Simulation summary

O vacancy close to the o-Hf<sub>0.5</sub>Zr<sub>0.5</sub>O<sub>2</sub>(100)/a-Al<sub>2</sub>O<sub>3</sub> heterointerface, layer: amorphous Al<sub>2</sub>O<sub>3</sub>, distance from interface 1: 3.4 Å, bonded atoms: 3 Al by HSE (remark: one site in one model; this method missed its lab check) => A<sub>iso</sub>(27Al) of the atom with the highest spin population, q = +1 600.9 MHz
an O vacancy with added Cl near the interface of Al2O3 on As-terminated In0.5Ga0.5As(001), 1.0 Å into the amorphous Al2O3 from interface 1, the upper As-terminated (001) face of In0.5Ga0.5As against Al2O3 by HSE (remark: one site in one model; this method missed its lab check) => A<sub>iso</sub>(27Al) of the atom with the highest spin population, q = 0 516.1 MHz